Calculated properties

With harmonic transition-state theory on r2SCAN+rVV10//rev-vdW-DF2, we obtain for the reaction Al(Me-amd)Cl2* → Al(Me-amd)Cl* + Cl* on Al/Cu-terminated θ-CuAl2(101) (Me-amd: N,N'-dimethylacetamidinate) (remark: the same calculation in rev-vdW-DF2 missed its lab check on barriers; an earlier saddle may be higher; no saddle was found on the path) a log10 of the forward rate constant in s⁻¹ (200 °C) of 12.9, a log10 of the forward rate constant in s⁻¹ (300 °C) of 13.1, a log10 of the forward rate constant in s⁻¹ (400 °C) of 13.1, a log10 of the backward rate constant in s⁻¹ (300 °C, per site at unit coverages) of 11.9 and a log10 of the reaction probability per collision from the gas (300 °C) of 0.0.
With PBEsol ΔSCF on r2SCAN+rVV10 geometries, we obtain for a C atom (in C12H15HfO; bonded to H, 2 C and Hf; one of 8 alike) of the adsorbed product of the step O-Hf(MeCp)2(OMe)* + H2O + H2O → O-Hf(MeCp)2(OH)* + MeOH + H2O (earlier: Hf(MeCp)2Me(OMe) binds at O-H and loses Me as CH4) on (101)-oriented α-cristobalite SiO2 with a single-silanol surface concentration of 4.9 × 10¹⁴ cm⁻² (coverage 0.61 per nm²) (remark: not checked against measurements; the product may have lower forms) a core-level C 1s binding-energy shift (relative to C bonded to H, 2 C and Hf in gaseous Hf(MeCp)2Me(OMe), a mean over 4 such atoms) of 0.42 eV.
With DD-RSH-CAM, we obtain for vanadium (V, which isn't a vacancy) on Ge's site in alpha-quartz GeO2 [P3121] (remark: this method missed its lab check) a highest stable charge of 1 e and a lowest stable charge of -1 e.
With optB88-vdW//rev-vdW-DF2, we obtain for Si2H6 adsorbed on Si-terminated IrSi(011) (b < a < c) precovered with 8.9 Cl nm⁻² (1.57 nm² cell) (remark: the same calculation in rev-vdW-DF2 missed its lab check on clean surfaces; an adsorbed state may be short-lived; it may split as it lands; it binds differently on the clean surface) a change in adsorption energy from the clean surface (positive if weaker) of 0.03 eV.
With r2SCAN ΔSCF on r2SCAN+rVV10 geometries, we obtain for a Cl atom (bonded to Ta, and to Co of the surface; one of 2 alike) of intact adsorbed TaCl5 on pristine Co(0001) (coverage 1.19 per nm²) (remark: not checked against measurements) a core-level Cl 2p3/2 binding-energy shift (relative to Cl bonded to Ta in gaseous TaCl5, a mean over 5 such atoms, after adding the adsorbate-free surface's work function) of -2.18 eV, an initial-state part of the Cl 2p3/2 shift (relative to Cl bonded to Ta in gaseous TaCl5, a mean over 5 such atoms, after adding the adsorbate-free surface's work function) of 0.34 eV and a final-state (screening) part of the Cl 2p3/2 shift (relative to Cl bonded to Ta in gaseous TaCl5, a mean over 5 such atoms, after adding the adsorbate-free surface's work function) of -2.52 eV.
Calculations on Ti-doped monoclinic Hf0.5Zr0.5O2 (P21/c) with 12.5% of cation sites substituted (clamped to the polar phase's (111) plane at +2% biaxial strain, in its own lowest orientation, one quasi-random Hf14Zr14Ti4O64 cell) with DFT-LDA (remark: not checked against measurements) yield a mean static permittivity (at fixed strain) of 22.3, a static permittivity normal to the film (at fixed strain, with its long axis at about 55° to the film's normal, its twofold axis at about 55° to the film's normal and the normal within its obtuse angle) of 23.4, a mean optical permittivity of 5.60, a lowest principal static permittivity (at fixed strain) of 17.6, a middle principal static permittivity (at fixed strain) of 24.5 and a highest principal static permittivity (at fixed strain) of 24.6.
Calculations on gaseous HfFCl3 (name: trichlorofluorohafnium) with G0W0@ωB97X-D3(BJ)//ωB97X-D3(BJ) (remark: not checked against measurements) yield a binding energy of occupied level 1 (counted from the highest, with levels of like energy grouped) of 12.2 eV, a binding energy of occupied level 2 (counted from the highest, with levels of like energy grouped) of 12.5 eV, a binding energy of occupied level 3 (counted from the highest, with levels of like energy grouped) of 13.1 eV, a binding energy of occupied level 4 (counted from the highest, with levels of like energy grouped) of 13.6 eV, a binding energy of occupied level 5 (counted from the highest, with levels of like energy grouped) of 14.2 eV and a binding energy of occupied level 6 (counted from the highest, with levels of like energy grouped) of 15.8 eV.
With rev-vdW-DF2, we obtain for an ordered monolayer of the carboxylic acid C7H5F9O2 (R-COOH → RCOO* + H*, R = 1H,1H,2H,2H-perfluorohexyl, H* on a surface anion) on clean anatase TiO2(101) surface (2.58 molecules per nm², 1 per cell) (remark: this kind of calculation missed its lab check) a monolayer thickness (from the uncoated surface's top atom to the molecules', not counting H) of 7.3 Å.
With PBEsol on r2SCAN geometries, we obtain for vacancy-assisted Sb migration in HfN [Fm-3m, #225] (on Hf's site, paired with a vacancy of Hf, rich limits set by the pure elements or spontaneous vacancies, ignoring other compounds) (remark: the same calculation in r2SCAN missed its lab check; diffusion in real samples may be far faster) an activation energy of diffusion with equilibrium vacancies (Hf-rich) of 6.45 eV and an activation energy of diffusion with equilibrium vacancies (N-rich) of 4.55 eV.
Calculations on polar o-phase HfO2 (Pca2_1) doped with Sr on 3.12% of cation sites, with 1.56% of the O sites vacant for charge compensation and a further 3.12% vacant uncompensated (stress-free, one quasi-random Hf31SrO61 cell) with r2SCAN+rVV10 yield a mean Born effective charge of Sr of 2.78 e, a mean Born effective charge of Hf of 5.08 e and a mean Born effective charge of O of -2.63 e.
With r2SCAN meta-GGA, we obtain for an O atom (bonded to 3 Ga; 2.67 Å from the defect) at an O vacancy (charge 0; the missing O was bonded to 3 Ga; nearest metals Ga at 1.5 Å, Ga at 1.6 Å, Ga at 2.6 Å, Ga at 3.5 Å and Zn at 3.5 Å) in a-InGaZnO (In:Ga:Zn = 1:4:1) (remark: such values missed their lab check; a learned potential made the glass) a quadrupole coupling C_Q of ¹⁷O of 6.55 MHz and a field-gradient asymmetry η of 0.28.
With rev-vdW-DF2//r2SCAN+rVV10, we obtain for the reaction HF(g) → F(surface) + 1/2 H2(g) on TiSi2(C54)(001), rearranged from the bare surface, at 30.6 adsorbed F per nm² (1.57 nm² cell) (remark: not checked against measurements; a rebuilt layer, which a real surface needn't reach) a mean reaction energy (from zero up to this coverage) of -1.28 eV.